Calculated properties

1. 2D Ge$_2$STe (SnS prototype), top Ge+S, bottom Ge+Te, uniform polarization reversal at fixed lattice: DFT-LDA (remark: not checked against measurements; the gap closes away from the polar form, so it's sensitive to the k-mesh) FE switching barrier height 92.11 meV per 4-atom cell